DFT results

vdW-DF2 gives atomic O adsorbed on θ-TaN(0001), with a full layer of NH in the places of the next N (1.12 adsorbates per nm²) (remark: an idealized termination; a bond of the surface opens) a shortest bond from adsorbate O to surface Ta of 1.77 Å.